Relaxed structures from a DFT study of Cr on Si's site at the Lomer edge dislocation in Si (Fd-3m)

They can include metastable forms and reference structures, such as a clean host or a free molecule. Learned potentials proposed many of the starting structures, and made any amorphous part.

The defect in the dipole's cell (CrSi559, charge -1, net moment 3 μB), relaxed in r2SCAN:
560
Lattice="19.118 -19.3038 -1.9265 19.1181 19.3038 1.9234 0 0 15.3992" pbc="T T T"
Si 19.204 -17.246 0.001
Si 21.22 -15.861 0
Si 17.391 -15.842 0
Si 15.892 -11.687 -0.001
Si 19.632 -11.735 -0.001
Si 23.474 -11.72 -0.001
Si 12.126 -11.566 0
Si 25.453 -10.351 -0.003
Si 14.048 -10.3 0.001
Si 17.781 -10.321 -0.001
Si 21.554 -10.336 -0.002
Si 8.277 -6.476 0.002
Si 12.116 -6.476 0.001
Si 15.826 -6.312 0.001
Si 19.533 -6.188 -0.001
Si 23.417 -6.134 -0.009
Si 31.308 -6.058 0.018
Si 27.374 -5.987 -0.018
Si 10.196 -5.24 0.001
Si 6.496 -5.025 0.002
Si 13.898 -5.025 0.001
Si 17.575 -4.814 -0.001
Si 21.395 -4.794 -0.006
Si 25.298 -4.678 -0.043
Si 33.365 -4.747 0.001
Si 29.391 -4.579 -0.025
Si 9.002 -1.244 0.001
Si 11.383 -1.245 0.002
Si 5.417 -0.762 0.002
Si 14.965 -0.762 0.001
Si 1.551 -0.706 0.002
Si 18.827 -0.703 0.001
Si 35.919 -0.666 -0.001
Si 22.683 -0.649 0
Si 31.983 -0.556 -0.011
Si 26.511 -0.536 -0.049
Si 18.854 -18.59 1.925
Si 17.582 -14.486 1.925
Si 21.399 -14.489 1.924
Si 19.533 -13.103 1.924
Si 23.399 -13.125 1.923
Si 15.82 -13.002 1.923
Si 10.196 -9.019 1.926
Si 14.049 -9.016 1.927
Si 17.783 -8.985 1.925
Si 21.558 -8.942 1.921
Si 25.458 -8.911 1.919
Si 29.316 -8.911 1.922
Si 8.266 -7.752 1.927
Si 12.126 -7.752 1.926
Si 15.892 -7.626 1.926
Si 19.626 -7.559 1.923
Si 23.475 -7.548 1.915
Si 27.383 -7.45 1.907
Si 10.194 -3.993 1.926
Si 6.586 -3.723 1.926
Si 13.803 -3.723 1.926
Si 17.384 -3.458 1.925
Si 21.211 -3.428 1.922
Si 25.159 -3.331 1.915
Si 33.473 -3.342 1.922
Si 29.317 -3.107 1.896
Si 8.506 -2.477 1.926
Si 11.882 -2.478 1.926
Si 4.991 -2.097 1.927
Si 15.396 -2.096 1.925
Si 19.19 -2.048 1.924
Si 23.048 -2.009 1.918
Si 35.578 -2.019 1.924
Si 27.038 -1.872 1.883
Si 31.576 -1.896 1.918
Si 7.94 1.901 1.926
Si 12.442 1.9 1.927
Si 3.943 2.027 1.927
Si 16.439 2.027 1.927
Si 20.292 2.063 1.928
Si 24.065 2.123 1.939
Si 34.525 2.096 1.922
Si 30.989 2.449 1.906
Si 27.615 2.453 1.906
Si 10.191 3.119 1.926
Si 14.336 3.348 1.927
Si 6.046 3.351 1.926
Si 18.279 3.443 1.927
Si 22.093 3.481 1.935
Si 25.697 3.711 1.922
Si 32.911 3.703 1.918
Si 29.304 3.97 1.914
Si 8.259 7.497 1.925
Si 12.13 7.492 1.926
Si 16.038 7.571 1.927
Si 19.877 7.567 1.927
Si 23.614 7.62 1.925
Si 27.382 7.739 1.924
Si 10.197 8.941 1.925
Si 14.063 8.936 1.927
Si 17.956 8.959 1.927
Si 21.726 8.983 1.926
Si 25.459 9.005 1.925
Si 29.313 9.005 1.924
Si 23.688 12.991 1.926
Si 16.131 13.133 1.93
Si 19.989 13.107 1.927
Si 18.13 14.497 1.926
Si 21.939 14.487 1.926
Si 21.219 -15.861 3.85
Si 17.391 -15.842 3.85
Si 19.631 -11.735 3.849
Si 23.474 -11.72 3.847
Si 17.779 -10.323 3.85
Si 21.553 -10.336 3.847
Si 25.452 -10.35 3.845
Si 19.53 -6.191 3.849
Si 23.398 -6.156 3.847
Si 27.352 -6.018 3.844
Si 31.277 -6.029 3.845
Si 17.575 -4.815 3.849
Si 21.392 -4.8 3.847
Si 25.286 -4.725 3.842
Si 33.342 -4.737 3.848
Si 29.315 -4.555 3.836
Si 18.842 -0.706 3.85
Si 22.715 -0.664 3.848
Si 35.909 -0.666 3.848
Si 26.659 -0.549 3.837
Si 31.964 -0.549 3.845
Si 20.651 0.715 3.849
Si 24.521 0.77 3.846
Si 34.098 0.764 3.848
Si 28.115 1.238 3.844
Si 30.499 1.235 3.846
Si 25.609 5.015 3.846
Si 33.011 5.008 3.843
Si 29.309 5.219 3.842
Si 23.681 6.306 3.849
Si 27.393 6.462 3.848
Si 31.228 6.458 3.846
Si 19.203 -17.246 3.85
Si 15.89 -11.69 3.85
Si 12.123 -11.572 3.851
Si 14.046 -10.304 3.85
Si 8.276 -6.475 3.851
Si 12.115 -6.475 3.851
Si 15.825 -6.312 3.85
Si 10.195 -5.24 3.851
Si 6.494 -5.024 3.851
Si 13.897 -5.025 3.851
Si 9.003 -1.243 3.851
Si 11.384 -1.245 3.851
Si 5.414 -0.763 3.852
Si 14.972 -0.763 3.85
Si 1.545 -0.707 3.852
Si 7.548 0.549 3.851
Si 12.837 0.548 3.851
Si 3.608 0.672 3.852
Si 16.778 0.672 3.85
Si 10.192 4.581 3.851
Si 14.213 4.746 3.852
Si 6.172 4.75 3.851
Si 18.106 4.812 3.852
Si 21.915 4.828 3.858
Si 8.232 6.048 3.85
Si 12.154 6.044 3.851
Si 16.107 6.171 3.853
Si 19.968 6.204 3.855
Si 17.961 10.348 3.853
Si 21.73 10.318 3.851
Si 25.461 10.288 3.851
Si 14.071 10.361 3.86
Si 16.047 11.733 3.854
Si 19.887 11.74 3.852
Si 23.619 11.678 3.851
Si 12.154 11.809 3.859
Si 22.124 15.845 3.85
Si 18.301 15.869 3.851
Si 20.316 17.253 3.85
Si 18.854 -18.59 5.775
Si 17.582 -14.485 5.775
Si 21.4 -14.488 5.774
Si 19.533 -13.102 5.774
Si 23.399 -13.123 5.774
Si 15.82 -13.002 5.778
Si 10.196 -9.018 5.776
Si 14.049 -9.016 5.774
Si 17.782 -8.986 5.775
Si 21.553 -8.948 5.774
Si 25.452 -8.918 5.774
Si 29.312 -8.913 5.774
Si 8.265 -7.751 5.776
Si 12.126 -7.751 5.775
Si 15.891 -7.626 5.775
Si 19.625 -7.56 5.774
Si 23.469 -7.558 5.774
Si 27.377 -7.464 5.774
Si 10.194 -3.993 5.776
Si 6.585 -3.722 5.776
Si 13.804 -3.723 5.775
Si 17.386 -3.458 5.774
Si 21.213 -3.432 5.774
Si 25.161 -3.337 5.774
Si 33.467 -3.341 5.774
Si 29.314 -3.107 5.774
Si 8.506 -2.477 5.776
Si 11.882 -2.479 5.776
Si 4.99 -2.097 5.776
Si 15.398 -2.097 5.775
Si 19.194 -2.05 5.775
Si 23.052 -2.014 5.774
Si 35.573 -2.019 5.774
Si 27.054 -1.889 5.774
Si 31.571 -1.894 5.774
Si 7.94 1.901 5.776
Si 12.444 1.899 5.776
Si 3.942 2.027 5.776
Si 16.445 2.025 5.775
Si 20.302 2.056 5.774
Si 24.1 2.097 5.774
Si 34.523 2.097 5.773
Si 27.62 2.468 5.774
Si 30.998 2.466 5.774
Si 10.192 3.118 5.776
Si 14.339 3.347 5.776
Si 6.046 3.351 5.776
Si 18.287 3.439 5.775
Si 22.112 3.463 5.775
Si 25.7 3.717 5.774
Si 32.919 3.714 5.774
Si 29.31 3.982 5.774
Si 8.258 7.497 5.775
Si 12.128 7.493 5.776
Si 16.039 7.57 5.78
Si 19.874 7.571 5.776
Si 23.617 7.618 5.775
Si 27.384 7.736 5.775
Si 10.193 8.942 5.774
Si 14.063 8.933 5.781
Si 17.954 8.961 5.777
Si 21.728 8.981 5.775
Si 25.462 9.003 5.775
Si 29.314 9.003 5.774
Si 23.684 12.992 5.775
Si 16.115 13.139 5.776
Si 19.981 13.109 5.775
Si 18.118 14.499 5.775
Si 21.933 14.488 5.775
Si 19.204 -17.246 7.699
Si 21.22 -15.86 7.699
Si 17.392 -15.842 7.699
Si 15.892 -11.687 7.702
Si 19.632 -11.735 7.7
Si 23.474 -11.72 7.7
Si 12.126 -11.566 7.701
Si 25.452 -10.35 7.703
Si 14.048 -10.3 7.7
Si 17.781 -10.322 7.701
Si 21.553 -10.336 7.701
Si 8.275 -6.476 7.701
Si 12.115 -6.475 7.7
Si 15.825 -6.312 7.7
Si 19.529 -6.192 7.7
Si 23.398 -6.156 7.701
Si 27.353 -6.018 7.704
Si 31.277 -6.029 7.703
Si 10.195 -5.24 7.7
Si 6.494 -5.025 7.7
Si 13.897 -5.025 7.7
Si 17.575 -4.815 7.7
Si 21.392 -4.8 7.701
Si 25.286 -4.725 7.705
Si 33.342 -4.737 7.7
Si 29.315 -4.555 7.711
Si 9.003 -1.243 7.7
Si 11.384 -1.245 7.701
Si 5.414 -0.763 7.701
Si 14.972 -0.763 7.7
Si 1.545 -0.707 7.701
Si 18.842 -0.706 7.7
Si 22.715 -0.664 7.701
Si 35.909 -0.666 7.698
Si 26.659 -0.55 7.711
Si 31.964 -0.549 7.702
Si 7.548 0.549 7.701
Si 12.837 0.548 7.7
Si 3.608 0.672 7.701
Si 16.778 0.671 7.7
Si 20.651 0.715 7.7
Si 24.521 0.771 7.703
Si 34.098 0.764 7.699
Si 28.115 1.238 7.704
Si 30.499 1.235 7.702
Si 10.191 4.581 7.7
Si 14.213 4.745 7.7
Si 6.171 4.75 7.7
Si 18.108 4.808 7.699
Si 21.916 4.827 7.692
Si 25.609 5.014 7.702
Si 33.012 5.008 7.704
Si 29.31 5.218 7.706
Si 8.231 6.048 7.7
Si 12.152 6.044 7.7
Si 16.11 6.165 7.7
Si 19.969 6.202 7.696
Si 23.682 6.305 7.7
Si 27.394 6.461 7.701
Si 31.229 6.458 7.702
Si 21.727 10.319 7.699
Si 25.46 10.289 7.699
Si 14.058 10.375 7.701
Si 17.956 10.351 7.701
Si 16.04 11.738 7.701
Si 19.883 11.741 7.7
Si 23.617 11.678 7.699
Si 12.133 11.832 7.701
Si 22.122 15.845 7.7
Si 18.296 15.87 7.7
Si 20.313 17.253 7.7
Si 18.859 -18.59 9.624
Si 17.581 -14.486 9.625
Si 21.399 -14.489 9.624
Si 19.532 -13.104 9.625
Si 23.399 -13.125 9.625
Si 15.82 -13.002 9.627
Si 10.196 -9.018 9.625
Si 14.05 -9.015 9.625
Si 17.784 -8.984 9.625
Si 21.558 -8.942 9.627
Si 25.458 -8.911 9.629
Si 29.316 -8.911 9.626
Si 8.265 -7.752 9.625
Si 12.126 -7.751 9.625
Si 15.892 -7.625 9.625
Si 19.627 -7.558 9.626
Si 23.475 -7.548 9.633
Si 27.383 -7.451 9.64
Si 10.194 -3.994 9.625
Si 6.586 -3.723 9.625
Si 13.803 -3.723 9.625
Si 17.384 -3.458 9.624
Si 21.211 -3.428 9.626
Si 25.159 -3.332 9.632
Si 33.473 -3.342 9.626
Si 8.506 -2.478 9.625
Si 11.882 -2.479 9.626
Si 4.991 -2.097 9.626
Si 15.396 -2.096 9.625
Si 19.19 -2.048 9.626
Si 23.048 -2.009 9.63
Si 35.578 -2.019 9.624
Si 31.576 -1.896 9.63
Si 7.94 1.901 9.625
Si 12.442 1.899 9.625
Si 3.943 2.027 9.626
Si 16.439 2.026 9.624
Si 20.293 2.061 9.622
Si 24.066 2.122 9.61
Si 34.525 2.096 9.625
Si 30.99 2.449 9.642
Si 27.615 2.453 9.642
Si 10.191 3.119 9.625
Si 14.336 3.347 9.625
Si 6.046 3.351 9.625
Si 18.281 3.441 9.624
Si 22.093 3.48 9.615
Si 25.698 3.711 9.627
Si 32.911 3.703 9.63
Si 29.304 3.97 9.634
Si 8.258 7.497 9.626
Si 12.129 7.493 9.625
Si 16.039 7.568 9.621
Si 19.877 7.566 9.622
Si 23.614 7.62 9.623
Si 27.382 7.739 9.624
Si 10.193 8.941 9.627
Si 14.064 8.932 9.619
Si 17.956 8.958 9.623
Si 21.726 8.982 9.623
Si 25.459 9.005 9.623
Si 29.313 9.005 9.624
Si 23.685 12.992 9.624
Si 16.115 13.139 9.625
Si 19.981 13.109 9.625
Si 18.118 14.498 9.625
Si 21.933 14.487 9.624
Si 29.317 -3.107 9.652
Si 27.038 -1.872 9.665
Si 19.203 -17.246 11.55
Si 21.219 -15.861 11.549
Si 17.39 -15.843 11.549
Si 19.632 -11.735 11.55
Si 23.474 -11.72 11.549
Si 12.116 -6.475 11.55
Si 15.826 -6.311 11.55
Si 19.534 -6.188 11.549
Si 31.308 -6.058 11.53
Si 33.365 -4.747 11.547
Si 9.002 -1.244 11.55
Si 14.965 -0.762 11.549
Si 18.827 -0.703 11.549
Si 35.919 -0.666 11.548
Si 22.683 -0.649 11.549
Si 12.834 0.549 11.55
Si 16.769 0.673 11.549
Si 20.632 0.72 11.547
Si 24.47 0.807 11.53
Si 34.104 0.762 11.548
Si 14.212 4.746 11.55
Si 18.105 4.811 11.549
Si 21.915 4.826 11.547
Si 25.604 5.017 11.549
Si 12.153 6.044 11.55
Si 16.107 6.17 11.549
Si 19.968 6.203 11.548
Si 23.678 6.308 11.548
Si 27.389 6.464 11.549
Si 31.23 6.462 11.549
Si 17.962 10.346 11.547
Si 21.729 10.317 11.548
Si 25.46 10.289 11.549
Si 14.071 10.361 11.541
Si 16.048 11.731 11.547
Si 19.887 11.739 11.548
Si 23.619 11.678 11.548
Si 12.154 11.809 11.542
Si 22.124 15.844 11.549
Si 18.301 15.869 11.55
Si 20.316 17.253 11.549
Si 15.892 -11.686 11.55
Si 12.125 -11.565 11.55
Si 25.453 -10.351 11.551
Si 14.048 -10.299 11.55
Si 17.781 -10.321 11.55
Si 21.554 -10.336 11.55
Si 8.277 -6.476 11.55
Si 23.417 -6.134 11.556
Si 27.374 -5.988 11.566
Si 10.196 -5.24 11.55
Si 6.496 -5.025 11.55
Si 13.898 -5.025 11.55
Si 17.576 -4.814 11.55
Si 21.396 -4.794 11.554
Si 25.298 -4.678 11.59
Si 29.391 -4.579 11.572
Si 11.383 -1.245 11.55
Si 5.417 -0.762 11.55
Si 1.551 -0.706 11.55
Si 31.983 -0.556 11.559
Si 26.513 -0.537 11.597
Si 7.549 0.549 11.55
Si 3.611 0.673 11.55
Si 28.076 1.191 11.569
Si 30.473 1.2 11.561
Si 10.192 4.581 11.55
Si 6.172 4.75 11.55
Si 33.01 5.009 11.552
Si 29.309 5.227 11.551
Si 8.232 6.048 11.551
Si 18.858 -18.591 13.475
Si 17.581 -14.486 13.474
Si 21.399 -14.49 13.474
Si 19.532 -13.104 13.474
Si 23.399 -13.125 13.474
Si 15.82 -13.002 13.474
Si 10.196 -9.018 13.475
Si 14.05 -9.014 13.475
Si 17.784 -8.983 13.474
Si 21.559 -8.941 13.473
Si 25.458 -8.912 13.474
Si 29.318 -8.911 13.474
Si 8.265 -7.751 13.476
Si 12.126 -7.751 13.475
Si 15.893 -7.625 13.475
Si 19.627 -7.557 13.474
Si 23.475 -7.548 13.473
Si 27.386 -7.457 13.474
Si 10.194 -3.994 13.476
Si 6.59 -3.724 13.476
Si 13.799 -3.724 13.475
Si 17.371 -3.457 13.474
Si 21.184 -3.418 13.474
Si 33.559 -3.355 13.474
Si 25.148 -3.187 13.474
Si 29.531 -3.122 13.473
Si 8.508 -2.478 13.475
Si 11.879 -2.478 13.476
Si 5 -2.097 13.476
Si 15.388 -2.096 13.475
Si 19.171 -2.047 13.475
Si 23.01 -2 13.474
Si 35.625 -2.026 13.473
Cr 27.248 -1.917 13.475
Si 31.688 -1.943 13.474
Si 7.94 1.901 13.475
Si 12.441 1.9 13.475
Si 3.943 2.027 13.476
Si 16.438 2.027 13.475
Si 20.29 2.063 13.474
Si 24.068 2.117 13.474
Si 34.524 2.096 13.473
Si 27.612 2.468 13.473
Si 30.981 2.451 13.474
Si 10.191 3.119 13.475
Si 14.335 3.348 13.475
Si 6.046 3.35 13.475
Si 18.279 3.442 13.475
Si 22.095 3.476 13.474
Si 25.69 3.715 13.474
Si 32.907 3.7 13.474
Si 29.303 3.979 13.474
Si 8.259 7.497 13.476
Si 12.13 7.492 13.475
Si 16.038 7.571 13.475
Si 19.876 7.567 13.474
Si 23.613 7.62 13.474
Si 27.381 7.739 13.474
Si 10.197 8.941 13.476
Si 14.063 8.936 13.474
Si 17.956 8.959 13.475
Si 21.726 8.983 13.474
Si 25.459 9.005 13.474
Si 29.312 9.005 13.474
Si 23.688 12.991 13.473
Si 16.131 13.132 13.471
Si 19.989 13.106 13.473
Si 18.13 14.496 13.474
Si 21.939 14.487 13.474
Si 7.549 0.549 15.401
Si 12.834 0.549 15.4
Si 3.611 0.673 15.401
Si 16.769 0.674 15.4
Si 20.632 0.721 15.402
Si 24.469 0.808 15.419
Si 34.104 0.762 15.398
Si 28.075 1.191 15.378
Si 30.472 1.2 15.387
Si 10.192 4.581 15.4
Si 6.172 4.75 15.4
Si 14.213 4.746 15.401
Si 18.105 4.812 15.4
Si 21.915 4.826 15.402
Si 25.604 5.017 15.398
Si 33.011 5.009 15.395
Si 29.31 5.227 15.396
Si 8.232 6.048 15.4
Si 12.154 6.044 15.4
Si 16.107 6.171 15.401
Si 19.968 6.203 15.401
Si 23.678 6.308 15.4
Si 27.39 6.464 15.399
Si 31.23 6.462 15.398
Si 17.961 10.348 15.4
Si 21.729 10.318 15.399
Si 25.46 10.289 15.399
Si 14.067 10.368 15.4
Si 16.047 11.735 15.4
Si 19.886 11.741 15.4
Si 23.619 11.678 15.399
Si 12.15 11.822 15.4
Si 22.138 15.843 15.4
Si 18.336 15.865 15.4
Si 20.336 17.252 15.399
